Task: estimate the DD-RSH-CAM result for substitutional Bi on the S site in 2H-MoS<sub>2</sub> (remark: spin-orbit coupling matters here, and is left out; this method missed its lab check).
Answer: acceptor level (0/1-) above E<sub>v</sub> 0.23 eV and acceptor level (0/1-) below E<sub>c</sub> 1.24 eV

Task: estimate the dielectric-dependent range-separated hybrid r2SCAN result for the adsorbed Pd atom on suspended single-layer penta-PdS<sub>2</sub> (remark: such values missed their lab check).
Answer: donor level (1+/0) above E<sub>v</sub> 0.48 eV, donor level (1+/0) below E<sub>c</sub> 2.28 eV, (+1/0) charge transition level relative to the vacuum level -6.05 eV, acceptor level (0/1-) above E<sub>v</sub> 2.40 eV, acceptor level (0/1-) below E<sub>c</sub> 0.36 eV and (0/-1) charge transition level relative to the vacuum level -4.13 eV

Task: estimate the DD-RSH-CAM result for F on As's site in CuAu-ordered GaAlAs2 (P-4m2) (an ordered alloy).
Answer: transition level (2+/0) above E<sub>v</sub> 0.70 eV, transition level (2+/0) below E<sub>c</sub> 1.33 eV, transition level (0/2-) above E<sub>v</sub> 1.60 eV and transition level (0/2-) below E<sub>c</sub> 0.44 eV

Q: What does dielectric-dependent range-separated hybrid r2SCAN give for Si adatom on free-standing monolayer 2H-WSe<sub>2</sub> (remark: such values missed their lab check)?
A: The double donor level (2+/1+) above E<sub>v</sub> is 0.37 eV, the double donor level (2+/1+) below E<sub>c</sub> is 2.20 eV, the (+2/+1) charge transition level relative to the vacuum level is -5.39 eV, the donor level (1+/0) above E<sub>v</sub> is 0.89 eV, the donor level (1+/0) below E<sub>c</sub> is 1.69 eV and the (+1/0) charge transition level relative to the vacuum level is -4.88 eV.

Task: estimate the r2SCAN+rVV10 result for Os substituting for Mo in free-standing monolayer 2H-MoTe<sub>2</sub> (remark: such values missed their lab check).
Answer: double donor level (2+/1+) above E<sub>v</sub> -0.25 eV, double donor level (2+/1+) below E<sub>c</sub> 1.42 eV, (+2/+1) charge transition level relative to the vacuum level -5.33 eV, donor level (1+/0) above E<sub>v</sub> 0.40 eV, donor level (1+/0) below E<sub>c</sub> 0.78 eV and (+1/0) charge transition level relative to the vacuum level -4.68 eV

Task: estimate the r2SCAN+rVV10+SOC result for an adatom of O on free-standing monolayer WS2 (2H) under 2% biaxial compression (remark: such values missed their lab check).
Answer: acceptor level (0/1-) above E<sub>v</sub> 2.11 eV, acceptor level (0/1-) below E<sub>c</sub> -0.35 eV and (0/-1) charge transition level relative to the vacuum level -3.54 eV

Q: What does DD-r2SCAN give for the Ta interstitial in 4H-CSi (in its lowest form at each charge) (remark: not checked against measurements)?
A: The triple donor level (3+/2+) above E<sub>v</sub> is 1.13 eV, the rate of change with pressure of E<sub>T</sub> − E<sub>V</sub> for the (+3/+2) level is 0 meV/GPa and the pressure coefficient of E<sub>C</sub> − ε(+3/+2) is 3 meV/GPa.

Task: estimate the HSE06 result for substitutional H on the F site in α-AlF<sub>3</sub> (R-3c, no. 167) (remark: the host's gap may be too narrow).
Answer: transition level (2+/0) above E<sub>v</sub> 4.47 eV and transition level (2+/0) below E<sub>c</sub> 6.07 eV